When orthorhombic Nb3Cu2AuZn6 (Cmmm) is calculated with DFT-PBEsol, the isotropic aggregate VP is 4.921 km s⁻¹, the polycrystalline shear wave velocity is 2.515 km s⁻¹ and the Debye temperature ΘD from the average sound velocity is 344.4 K. We ran SevenNet-0 (machine-learned potential) on cubic Sr3ZnN (Pm-3m) and found that its isotropic aggregate VP is 4.122 km s⁻¹, its polycrystalline shear wave velocity is 2.311 km s⁻¹ and its Debye temperature ΘD from the average sound velocity is 246.7 K. When Y3LuB4 (Cm) (+1.6% biaxial strain in the (001) plane, other dimensions held) is calculated with DFT-r2SCAN (remark: without LO-TO splitting), the highest-frequency Γ mode without LO–TO splitting is 881 1/cm. When tetragonal Ga4NP2As (I-42m) (applied [110]–[001] shear of +1.8%) is calculated with PET-OMAD-S+D3(BJ) (machine-learned potential) (remark: without LO-TO splitting), the highest-frequency Γ mode without LO–TO splitting is 553 1/cm. When tetragonal Cs2TeF4Cl2 (I4/mmm) is calculated with SG4, the orientationally averaged electronic relative permittivity εr,∞ is 2.352, the static refractive index n(0) averaged over directions is 1.534 and the birefringence Δn (ne − no) is 0.152. When trigonal lithium aluminum selenide (P-3m1) is calculated with DFT-PBEsol, the elastic tensor component C13 is 18.22 GPa, the elastic tensor component C33 is 86.29 GPa, the elastic tensor component C44 is 23.77 GPa, the Poisson's ratio (Voigt–Reuss–Hill average) is 0.240, the isotropic aggregate VP is 4.766 km s⁻¹ and the polycrystalline shear wave velocity is 2.787 km s⁻¹. When orthorhombic Pt3In (Cmmm) is calculated with DFT-HSE06, the calculated band-gap energy is 0.0 eV. In the lab, Pt3In (Cu3Au type, Pm-3m) shows a band gap of 0 eV (a metal, no gap). We ran DFT-HSE06 on Zr2TaNbO8F2 (P2) (+1.5% biaxial strain in the (001) plane) and found that its distance from Zr to its farthest first-shell neighbor is 2.379 Å and its strain component in the direction normal to (001) is -1.088 %.